Computed values

According to ωB97M-V/SMD//B3LYP-D4, the first transition state in the aqueous cleavage of the B-O bond of [B(OH)2F-OSiH3]⁻ (a cluster model of borosilicate glass) by H3PO4 (3 further explicit waters, etchant at 1 mol/L, dissociative path; at this point: B-O breaks and H transfer) has a B-O WBO (bond to leaving group) of 0.31, an IAO net charge q(B) of the central atom of 0.97 e and an IAO charge on the leaving O of -0.81 e.
At the ωB97X-D3(BJ) level, gaseous Zn(allyl)Cl⁻ (doublet, anion of: (allyl)chlorozinc) shows an energy of zero-point vibrations of 1.891 eV.
According to DFT (r2SCAN), a Si dangling bond (backed by three Si, a centre of the Pb family) with P in place of the Si near the interface of interface between SiO2 and Si(001) in model 3 (0.9 Å into the Si from interface 1) (remark: one site in one model; not checked against measurements) has a passivation reaction energy (negative if exothermic) exchanging atoms with black P and Si (Fermi level at mid-gap of Si) of -1.61 eV.
According to HSE06-D3(BJ)//r2SCAN+rVV10, the reaction O-H* + Hf(OtBu)4 → O-Hf(OtBu)3* + tBuOH (Hf(OtBu)4 = tetrakis(tert-butoxo)hafnium) at a full inhibitor layer of butanethiol (bound by BuSH + OH* → C4H9S* + H2O; 3.3 per nm²) on amorphous HfO2 with 6.7 OH/nm² (1.19 nm² cell) (remark: not checked against measurements; a surface atom is drawn up, over an unknown barrier; one patch of a glass that a learned potential made) has a ΔE_rxn (separated reactants → adsorbed products) of 0.15 eV and an overall reaction energy, separated reactants to separated products of 0.40 eV.
At the optB88-vdW//rev-vdW-DF2 level, splitting of SiH3OC(CH3)(CHC(CH3)(O))* on Rh(211) into co-product adsorbates acetylacetonate (acac*) and SiH3* (acac: acetylacetonate) (remark: the same calculation in rev-vdW-DF2 missed its lab check; the path may rise further; it probably has a faster way to split; only an estimate, as no saddle converged; further bonds break past the saddle) shows an E_TS relative to the gas-phase reactant of -2.30 eV.
At the scalar-relativistic r2SCAN level, an isolated system of one neutral gallium atom and one neutral technetium atom (lowest electronic state found, positive if the Tc end is positive) shows an electric dipole moment μ(r = 0.3 Å) of -1.06 D, an electric dipole moment μ(r = 0.35 Å) of -2.23 D, an electric dipole moment μ(r = 0.4 Å) of 0.05 D, an electric dipole moment μ(r = 0.45 Å) of 0.19 D, an electric dipole moment μ(r = 0.5 Å) of 6.25 D and an electric dipole moment μ(r = 0.6 Å) of 4.30 D.
According to rev-vdW-DF2, the reaction Ti(CH3)CpCl2* + H* → TiCpCl2* + CH4* on Al-terminated Al3Ti(110) (remark: the barrier may be far too high, as the path may not begin at the reactant's lowest pose) has a d_TS(Ti-C), breaking bond of 2.36 Å, a d_TS(C-H), forming bond of 1.52 Å, an imaginary frequency of the transition state (magnitude, rigid slab) of 952 cm^-1, a q_Bader(ads) at the TS of -1.18 e and a ΔZPE‡ (forward) of 0.07 eV.
At the optB88-vdW//r2SCAN+rVV10 level, tetrakis(dimethylamido)hafnium adsorbed on a full inhibitor layer of butanethiol (bound by BuSH + OH* → C4H9S* + H2O; 5.2 per nm²) on amorphous InGaZnO4 with 6.9 OH/nm² (1.16 nm² cell) (remark: not checked against measurements; one patch of a glass that a learned potential made; the slab has a lower form) shows a molecular E_ads, negative for exothermic adsorption of -1.03 eV.
At the r2SCAN+rVV10 level, an F atom (bonded to Ru of the surface; one of 2 alike) of reacted F2 (split into 2 × F (on Ru)) on Ru(0001), with a quarter layer of O in hcp hollows (2×2) (coverage 0.99 per nm²) (remark: other products may be lower) shows a d(F–Ru_surf) of 1.92 Å and a height relative to the topmost heavy atom of the surface before adsorption of 0.7 Å.
According to B2GP-PLYP-D3(BJ)//ωB97X-D3(BJ), the gas-phase electron-impact dissociative ionization e + AsO(OH)2 → AsO(OH)⁺ + OH + 2e (remark: not checked against measurements) has a thermochemical threshold E_th(0 K) of 12.04 eV.
At the r2SCAN-D4/SMD//B3LYP-D4 level, aqueous Y-O scission with OH⁻ as the etching species (YCl2(H2O)-OY(OH)2(H2O) cluster for Y2O3) (3 further explicit waters, etchant at 1 mol/L, hydrolysis) (remark: this method missed its lab check; rough, as its top isn't a saddle; the metal has fewer neighbors than in many solids, so may react far more easily than its film; the metal may hold too few waters; ωB97M-V's barriers on metals are below measured ones; forms with a further bridge, which can be much lower, were left out) shows a Gibbs free energy barrier at 25 °C (largest rise from the reactants or any preceding minimum) of 47.8 kJ/mol and a log₁₀(k_TST/s⁻¹) per bond (25 °C, [etchant] = 1 M) of 4.4.
At the r2SCAN ΔSCF on r2SCAN+rVV10 geometries level, an O atom (in C5H8O2; bonded to H and C; donating an H bond to O) of reacted acetylacetone (enol) (turned into C6H11O2 (with CH3 from the slab, on Si)) on α-cristobalite SiO2(101) with 2.4 OSiMe3 and 2.4 OH per nm² (coverage 0.61 per nm²) (remark: its lab check passed, but had no case like this; one of several forms of this termination; other products may be lower) shows an E_B(O 1s) (adsorbate-free surface E_vac = 0, calibrated to one experimental line) of 537.25 eV, an E_B(O 1s) − E_B(substrate O 1s) of -0.02 eV, a ΔBE_initial(O 1s) vs. substrate peak of 0.03 eV and a final-state relaxation term in BE(O 1s) − BE(substrate O 1s) of -0.05 eV.
According to a collision-limit estimate on r2SCAN-D4//PBE0-D3(BJ), the gas-phase reaction In(OtBu)3 → In(OtBu)2 + OtBu (remark: not checked against measurements) has an upper limit of log10 k∞ (k∞ in s⁻¹) at 200 °C of -10.2, an upper limit of log10 k∞ (k∞ in s⁻¹) at 300 °C of -4.7 and an upper limit of log10 k∞ (k∞ in s⁻¹) at 400 °C of -0.9.
At the ωB97M-V//ωB97X-D3(BJ) level, the reactant complex of the gas-phase abstraction Pt(MeCp)(CH3)3 + CH3 → Pt(MeCp)(CH2)(CH3)2 + CH4 (doublet) (remark: not checked against measurements) shows an enthalpy at 298 K with respect to the infinitely separated reactants of -3.8 kJ/mol.
According to HSE06 + transition-state theory with a kT/h prefactor, intact Zn–O bond near the amorphous HfO2/amorphous InGaZnO4 interface (0.4 Å into the amorphous HfO2 from interface 1, total charge 0, reaction: Zn-O + H2 → Zn-H + H-O) (remark: one path at one site in one model; the reactants have a lower arrangement; not checked against measurements) has a log10 of the ZPE-corrected forward rate constant in s⁻¹ at 125 °C of 4.5 and a log10 of the ZPE-corrected forward rate constant in s⁻¹ at 400 °C of 8.2.
At the DFT (r2SCAN) level, Y-doped polar orthorhombic (Pca2_1) ZrO2 with Y on 6.25% of cation sites, compensating vacancies on 1.56% and uncompensated vacancies on 1.56% of the O sites (stress-free, one quasi-random Zr30Y2O62 cell, single domain, axis 1 the long one and 3 along the polarization as counted from fluorite) (remark: not checked against measurements) shows an elastic stiffness coefficient c11 (Voigt notation) of 332 GPa, an elastic stiffness coefficient c22 (Voigt notation) of 367 GPa, an elastic stiffness coefficient c33 (Voigt notation) of 363 GPa, an elastic stiffness coefficient c23 (Voigt notation) of 123 GPa, an elastic stiffness coefficient c13 (Voigt notation) of 105 GPa and an elastic stiffness coefficient c12 (Voigt notation) of 134 GPa.